Compound	Space group	Theory	Remark	Result
hexagonal La3AlVSe7 (lanthanum aluminum vanadium selenide)	P63	r2SCAN+rVV10 and HSE06	signs depend on the cell's orientation	piezoelectric coefficient d14 -1.8 pC/N; piezoelectric coefficient d15 4.2 pC/N; piezoelectric coefficient d31 22.6 pC/N; piezoelectric coefficient d33 -52.3 pC/N
trigonal AlGeP	P3m1	r2SCAN	signs depend on the cell's orientation	piezoelectric coefficient d15 -1.0 pC/N; piezoelectric coefficient d22 -0.1 pC/N; piezoelectric coefficient d31 -0.2 pC/N; piezoelectric coefficient d33 0.7 pC/N
rhombohedral ZnAl10O16 (zinc aluminum oxide)	R3m	r2SCAN	signs depend on the cell's orientation	piezoelectric coefficient d15 0.9 pC/N; piezoelectric coefficient d22 0.4 pC/N; piezoelectric coefficient d31 0.1 pC/N; piezoelectric coefficient d33 -0.2 pC/N
orthorhombic KCuCO3F	Pmc21	r2SCAN and HSE06	signs depend on the cell's orientation	piezoelectric coefficient d15 -2.1 pC/N; piezoelectric coefficient d24 10.7 pC/N; piezoelectric coefficient d31 -2.2 pC/N; piezoelectric coefficient d32 10.0 pC/N; piezoelectric coefficient d33 -3.7 pC/N
orthorhombic Hg2MgSe2S	Cmc21	r2SCAN+rVV10 and r2SCAN	signs depend on the cell's orientation	piezoelectric coefficient d15 -24.6 pC/N; piezoelectric coefficient d24 -21.7 pC/N; piezoelectric coefficient d31 -5.2 pC/N; piezoelectric coefficient d32 -3.7 pC/N; piezoelectric coefficient d33 8.2 pC/N
monoclinic AlAgP2Se6	C2	r2SCAN+rVV10 and r2SCAN	signs depend on the cell's orientation	piezoelectric coefficient d14 0.8 pC/N; piezoelectric coefficient d16 6.0 pC/N; piezoelectric coefficient d21 2.8 pC/N; piezoelectric coefficient d22 -2.8 pC/N; piezoelectric coefficient d23 0.3 pC/N; piezoelectric coefficient d25 -1.1 pC/N
tetragonal Cu2InAlSe4 (copper indium aluminum selenide)	I-42m	r2SCAN	signs depend on the cell's orientation	piezoelectric coefficient d14 -3.7 pC/N; piezoelectric coefficient d36 -1.1 pC/N
monoclinic CoCaTeO6	C2	r2SCAN+U and HSE06	signs depend on the cell's orientation	piezoelectric coefficient d34 1.2 pC/N; piezoelectric coefficient d36 0.4 pC/N